Compound; System; Method; Remark; log10(θ) at adsorption-desorption equilibrium for the intact molecule, 250 °C, reactions ignored
amorphous HfO2 with 6.7 OH per nm²; "H2O adsorbed on a full inhibitor layer of butylphosphonic acid (bound by BuPO3H2 + OH* → PC4H10O3* + H2O; 3.3 per nm²), 1.19 nm² cell, gas at 10 Pa"; transition-state theory on rev-vdW-DF2//r2SCAN+rVV10; "r2SCAN+rVV10 missed its lab check on layers' densities and losses; includes a rearrangement of the surface; one patch of a glass that a learned potential made"; -6.1